DFT results

trigonal Cd6S5Se (P3m1, trigonal) by Stillinger-Weber (force field) (remark: without LO-TO splitting) → ω_max(Γ) 379 1/cm